Computed values

At the r2SCAN-D4//ωB97X-D3(BJ) level, the gas-phase ion-pair formation e⁻ + SeH(NHtBu) → SeH⁻ + NHtBu⁺ (rearranged) + e⁻ (remark: not checked against measurements) shows a thermochemical threshold energy at 0 K of 4.98 eV.